monoclinic Tl2SrPb2Se4 (space group C2/m), in the Cs2SrPb2Se4 lattice by DFT-PBEsol -> frequency of the lowest Γ-point optical mode (negative values denote imaginary frequencies) 18.00 cm-1